crystal, space group, system, method, remark, result
4H-SiC, P63mc, "N on C's site next to Si on C's site, 4H polytype, charge 0, spin 1/2, on the hexagonal site of C and the quasi-cubic site of C, about Cs symmetry, nucleus: Si with 4 C at 1.88 Å, 4.92 Å from the atom with the most spin", DD-PBE0 on HSE06 geometries, this charge is never the stable one; the isotropic part lacks core polarization, isotropic ²⁹Si hyperfine coupling a -37.2 MHz; axial ²⁹Si hyperfine coupling b (A∥ = a + 2b) -0.02 MHz
"Si(111), with one OH on each top Si atom", -, "surface O atom (bonded to H and Si, and to Hf of the adsorbate; level with the adsorbate-free surface's top heavy atom; one of 2 alike) beside intact adsorbed HfCl4, coverage 0.87 per nm²", r2SCAN ΔSCF on r2SCAN+rVV10 geometries, "its lab check passed, but had no case like this; an idealized termination", "core-level O 1s binding energy (from the vacuum level of the adsorbate-free surface, calibrated to one measured line) 537.15 eV"
Al3Hf, "I4/mmm, #139", "tetragonal D0_22, Hf excess of 0.2 at.%", r2SCAN + transition-state theory with r2SCAN vibrations, this method missed its lab check on diffusion in compounds; a lower path may exist, Arrhenius activation energy at 300 °C of the net-transport (not tracer) diffusivity of Al (in the basal plane) 2.39 eV; log10 of the net-transport (not tracer) diffusivity of Al in cm²/s at 100 °C (in the basal plane) -33.8; log10 of the net-transport (not tracer) diffusivity of Al in cm²/s at 300 °C (in the basal plane) -22.5; log10 of the net-transport (not tracer) diffusivity of Al in cm²/s at 400 °C (in the basal plane) -19.4; prefactor of the net-transport (not tracer) diffusivity of Al (in the basal plane) 0.03 cm²/s; activation volume of the net-transport (not tracer) diffusivity of Al (in the basal plane) 0.33 atomic volumes
bare Cu(100), -, "ordered monolayer of the alcohol C18H38O (R-OH → RO* + ½ H2, R = octadecyl), 5.26 molecules per nm², 2 per cell", r2SCAN+rVV10 on rev-vdW-DF2 geometries, this kind of calculation missed its lab check; such changes were mostly too negative, change in work function on coating -1.33 eV